Computed values

1. Au$_{4}$Ag$_{2}$Sn$_{3}$ (No. 12): DFT-PBEsol average first-shell bond length around the Sn site 3.020 Å
2. MnFeZrGe₂ (No. 119), +1% biaxial strain in the (110) plane: DFT-PBEsol lattice parameter a 3.750 Å, unit-cell edge length c 10.64 Å, volumetric mass density 7.708 g/cm^3, average nearest-neighbor distance ⟨d$_{NN}$⟩ 2.471 Å, shortest center-to-vertex distance in the Fe coordination polyhedron 2.364 Å, maximum first-shell bond length around iron 2.674 Å
3. FePd$_{7}$ (No. 225), +0.75% biaxial strain in the (110) plane: DFT-PBEsol total magnetic moment per atom 0.7 μB/atom
4. Au$_{3}$In$_{2}$ (No. 70): DFT-PBEsol (remark: doubtful: it relaxed to a cell whose proportions differ from the given one's by over 8%) cell volume per atom 20 A^3/atom
5. TiSn$_{3}$S$_{7}$Se (No. 160), +2% uniaxial strain along [0001], other dimensions held: B1WC theoretical energy band gap 1.4 eV
6. C3Cl3N3 (C2/c): rVV10 electron effective mass 2.13 m_0
7. InGa$_{5}$Te$_{3}$Se$_{3}$ (No. 8), +1% biaxial strain in the (001) plane: HLE17 theoretical E$_{g}$ (direct) 1.491 eV
8. SrCu$_{2}$O$_{3}$ (No. 65): LAK DOS within ~0.2 eV of E$_{F}$ 0.304 states/eV per atom
9. CoPd$_{2}$Zn (No. 99), +1.5% biaxial strain in the (001) plane: DFT (LDA) cell volume per atom 13 A^3/atom
10. Mn3FeB3C (Pm), +2.4% biaxial strain in the (001) plane, other dimensions held: DFT-HSE06 (remark: doubtful: it relaxed to a cell whose proportions differ from the given one's by over 8%) theoretical energy band gap 0.0 eV
11. ZrCrAs (No. 62): MACE-MPA-0 (machine-learned potential) (remark: without LO-TO splitting) ω$_{max}$(Γ) 265 1/cm
12. Ba2RhPdSn4 (Amm2), at 3 GPa: DFT-PBEsol cell volume per atom 25 A^3/atom